Within PET-OMat-S (machine-learned potential), Ca4GeBr4 in P-43m is found to have a shear modulus (Hill average) of 3.13 GPa, a Young's modulus (Hill average) of 9.01 GPa, an elastic constant C11 of 40.43 GPa, an elastic constant C12 of 18.53 GPa and an elastic constant C44 of 0.86 GPa.